Calculated properties

amorphous SiO2 with 4.1 OH/nm², (cyclopentadienyl)trimethoxohafnium adsorbed, 1.45 nm² cell by HSE06-D3(BJ)//r2SCAN+rVV10 (remark: not checked against measurements; one patch of a glass that a learned potential made; the slab has a lower form) -> adsorption energy of the intact molecule, negative when bound -1.58 eV
bare (0001) face of ruthenium, 1,3-diisopropylimidazol-2-ylidene adsorbed, 1.01 nm² cell by r2SCAN+rVV10 (remark: crowded by its periodic images) -> adsorption energy of the intact molecule, negative when bound -3.28 eV
bare TiN(100), MoO2Cl2 adsorbed on a full inhibitor layer of aniline (bound by aniline → C6H6N* + ½ H2; 4.5 per nm²), 1.78 nm² cell by r2SCAN+rVV10 (remark: not checked against measurements; it binds more strongly between the inhibitors; its electronic state is in doubt) -> adsorption energy of the intact molecule, negative when bound -0.41 eV
bare (110) face of tungsten, tetrakis(dimethylamido)hafnium adsorbed on a full inhibitor layer of ethanethiol (bound by EtSH → C2H5S* + ½ H2; 6.1 per nm²), 1.48 nm² cell by optB88-vdW//r2SCAN+rVV10 (remark: not checked against measurements) -> adsorption energy of the intact molecule, negative when bound -0.71 eV
amorphous Si3N4 with 4.3 NH2 and 4.3 NH per nm², H2 adsorbed on a full inhibitor layer of benzenethiol (bound by PhSH + NH2* → C6H5S* + NH3; 3.4 per nm²), 1.16 nm² cell by rev-vdW-DF2//r2SCAN+rVV10 (remark: r2SCAN+rVV10 missed its lab check on layers' densities and losses; one patch of a glass that a learned potential made; the slab has a lower form) -> adsorption energy of the intact molecule, negative when bound -0.07 eV
amorphous Al2O3 with 7.2 OH per nm², 1,3-diisopropylimidazol-2-ylidene adsorbed, 2.22 nm² cell by rev-vdW-DF2//r2SCAN+rVV10 (remark: not checked against measurements; one patch of a glass that a learned potential made; the slab has a lower form) -> adsorption energy of the intact molecule, negative when bound -1.98 eV